{"compound": "RaUV2N6", "space_group": "P4/mmm", "method": "r²SCAN", "ΔH_f [eV per atom]": -1.21}